First-principles data

WMoS$_{4}$, freestanding sheet, biaxially strained in plane by +3% by HSE06@PBE -> ionization energy 5.87 eV
ZrNbCN [R3m], -1% (0001) biaxial strain by PET-OMat-S (machine-learned potential) -> strain energy per atom 3.291 meV atom⁻¹, mean in-plane normal stress in the tension-positive convention -4.673 GPa
nickel fluoride, freestanding sheet by HSE -> ionization energy 9.82 eV
In$_{2}$GaAlN$_{4}$ [Pm], -1% [010] uniaxial strain by LDA -> directional harmonic mean hole mass ⟨1/m$_{h}$*⟩⁻¹ 0.351 m_0, strain energy per atom 0.808 meV atom⁻¹, uniaxial stress (tension positive) -2.002 GPa
PbSi$_{2}$ [P3m1], keeping the SnSi$_{2}$ lattice by GGA-PBEsol -> density of electronic states g(E) within roughly 0.2 eV on either side of the Fermi level 0.109 states/eV per atom
TaNb2C3 [I4/mmm] by GGA-PBEsol -> density of electronic states g(E) within roughly 0.2 eV on either side of the Fermi level 0.300 states/eV per atom
ScGe$_{2}$SbTe$_{5}$ [P3m1] by r²SCAN (remark: doubtful: it includes the strain energy of another functional's geometry) -> ΔE$_{f}$ -0.43 eV atom⁻¹
In$_{2}$CO [P3m1] by SevenNet-l3i5 (machine-learned potential) -> ΔE$_{f}$ -0.19 eV atom⁻¹
Pb$_{4}$Zr$_{2}$Sb$_{2}$O$_{13}$ [Imm2], uniaxial ε_[100] = -3.6%, ε$_{⊥}$ = 0 by r²SCAN (remark: doubtful) -> directional harmonic mean hole mass ⟨1/m$_{h}$*⟩⁻¹ 0.935 m_0
AlBN$_{2}$ [P3m1] by PET-OMAD-S (machine-learned potential) (remark: without LO-TO splitting) -> highest Γ-point phonon frequency 1022 cm^-1
rhombohedral molybdenum disulfide by HSE06@PBE -> calculated direct gap E$_{g}$,dir 2.333 eV
Ag$_{2}$TaSbO$_{6}$ [R$\bar{3}$] by HSE06@PBE -> calculated direct gap E$_{g}$,dir 3.447 eV
IrO2 [Pa-3] by GGA-PBE (remark: doubtful) -> density of electronic states g(E) within roughly 0.4 eV on either side of the Fermi level 0.614 states/eV per atom
copper indium diselenide [Pmn2$_{1}$] by GGA-PBE -> ρ 5.458 g/cm³, mean NN distance 2.489 Å [observed: CuInSe2 (chalcopyrite, I-42d): density 5.77 g/cm³]
HfSiC2 [P63mc] by GGA-PBEsol -> unit-cell edge length a 3.345 Å, c-axis lattice parameter 10.72 Å, ρ 7.375 g/cm³, mean NN distance 1.945 Å, min. Si–1NN distance 1.852 Å, first-shell Si bond distance (max.) 2.001 Å
W$_{4}$VN$_{5}$ [I4/m], under 3 GPa pressure by GGA-PBEsol -> spin polarization ratio near the Fermi energy 54.36 %